PdPt2NiS8 (space group C2/m) | DFT (LDA) (remark: doubtful: it includes the strain energy of another functional's geometry) | energy of mixing from Pt3NiS8 and Pd3NiS8 in the R-3m structure -0.456 meV/atom